Simulation summary

DFT (r2SCAN) gives an O atom (bonded to 3 In; 3.23 Å from the defect) at interstitial H (charge +1; as a hydroxyl; nearest metals Ga at 2.4 Å, Zn at 2.5 Å, In at 2.6 Å, In at 3.1 Å and Zn at 3.1 Å) in amorphous InGaZnO4 (cooled at 3 K/ps) (remark: not checked against measurements; a learned potential made the glass; without the cell's charged background, about 0.2 eV higher per unit of positive charge; with the core hole its sign may differ) an initial-state contribution to the O 1s binding energy shift from the average over O atoms in the defect-free film of -0.30 eV and an initial-state contribution to the O 1s binding energy shift, referenced to the same atom with no defect present of -0.01 eV.
DFT (r2SCAN) predicts that an O atom (bonded to 2 Ga and 2 Zn; 3.82 Å from the defect) at interstitial H (charge +1; as a hydroxyl; nearest metals Ga at 2.4 Å, Zn at 2.6 Å, Ga at 2.7 Å, Zn at 2.9 Å and Ga at 3.1 Å) in amorphous gallium zinc oxide with an atomic Ga:Zn ratio of 1:1 (remark: not checked against measurements; a learned potential made the glass; without the cell's charged background, about 0.2 eV higher per unit of positive charge; with the core hole its sign may differ) has an initial-state contribution to the O 1s binding energy shift from the average over O atoms in the defect-free film of 0.45 eV and an initial-state contribution to the O 1s binding energy shift, referenced to the same atom with no defect present of 0.10 eV.